Computed values

We ran B3LYP-D4/C-PCM with 12 explicit outer waters on aqueous [TeCl5]⁻ (square pyramidal, singlet) and found that its mean Te–Cl bond distance is 2.527 Å, its number of H-bonds donated by the solute to the outer waters is 0.00 and its H-bond count with outer waters (solute as acceptor) is 4.